Computed values

| Crystal | Symmetry | System | Theory | Remark | ΔE_sub [eV] |
|---|---|---|---|---|---|
| In5PAs3Sb | C2 | S at the As position (site 2 of 3), 1/9 substitution | LDA | doubtful: it includes the strain energy of another functional's geometry | -0.19 |
| Mg3Zn3S2Te4 | P1 | Cu at the Mg position (next to 2 S and 2 Te), 1/9 substitution | PET-OMat-S (machine-learned potential) | - | 2.11 |
| InGa6As7 | I-4m2 | Sb at the As position (site 4 of 4), 1/35 substitution | r²SCAN+SOC | doubtful: it includes the strain energy of another functional's geometry | 0.68 |
| ScPtGe | Pnma | Pd at the Pt position, 1/8 substitution | HSE | - | 0.52 |
| Ba2PtCuZn6 | R-3m | Cd at the Zn position, 1/18 substitution | r²SCAN | - | 0.12 |
| HfTiS2Se2 | P2/m | In at the Ti position, 1/4 substitution | LDA | doubtful: it includes the strain energy of another functional's geometry | 3.19 |
| keatite (SiO2) | - | F at the O position (site 1 of 3), 1/24 substitution | HSE | - | 2.73 |
| Ag3PSe4 | Pmn21 | Si at the P position, 1/4 substitution | GGA-PBEsol | - | -0.87 |
| ScVFe4 | F-43m | Ta substituting for Sc, 1 in 4 | MACE-MPA-0 (machine-learned potential) | - | 0.35 |
| Cr5Ge3C | P63/mcm | Mo substituting for Cr (8-fold site), 1 in 20 | r²SCAN | doubtful | -0.79 |
| WB | C2/c | Pb at the W position, 1/14 substitution | r²SCAN | - | 7.38 |
| Y2VO5 | C2/c | N substituting for O (site 2 of 5), 1 in 20 | WC | doubtful: it includes the strain energy of another functional's geometry | 2.07 |
| orthorhombic CaZrO3 | Pnma | Au at the Zr position, 1/8 substitution | MACE-MPA-0 (machine-learned potential) | - | 10.90 |
| As2Se3 | C2/m | Au at the As position (6-fold site), 1/12 substitution | vdW-DF3-opt2 | doubtful: it includes the strain energy of another functional's geometry | 0.91 |
| Ge4SSe3 | Pm | I substituting for S (site 1 of 2), 1 in 4 | r²SCAN+rVV10 | - | 1.25 |
| TiFe3C | Pm-3m | Hf substituting for Ti, 1 in 8 | PET-OMat-S (machine-learned potential) | - | -0.14 |
| Hf2TaNbC4 | I4/mmm | Cl at the C position (next to 4 Hf, 1 Nb and 1 Ta), 1/16 substitution | r²SCAN+SOC | - | 2.12 |
| InAl3P4 | R3m | Tl substituting for In, 1 in 4 | GGA-PBEsol | - | 0.95 |
| delafossite AgInO2 | - | Y at the In position, 1/7 substitution | LDA | doubtful: it includes the strain energy of another functional's geometry | -4.68 |
| TaN | P-62m | H at the N position, 1/18 substitution | r²SCAN | - | 3.96 |
| Sr2CoNbO6 | Fm-3m | As substituting for O, 1 in 24 | HSE | doubtful: it includes the strain energy of another functional's geometry | 6.00 |
| Ba2CaS3 | P-3m1 | Cs substituting for Ba, 1 in 8 | SG4 | - | 3.92 |
| Ca2LaNbO6 | Pc | Cl substituting for O (site 6 of 6), 1 in 24 | SevenNet-l3i5 (machine-learned potential) | - | 2.53 |
| Sr4Mg3 | Cmmm | Cu substituting for Mg, 1 in 12 | PET-MAD-S 1.6 (machine-learned potential) | - | 1.03 |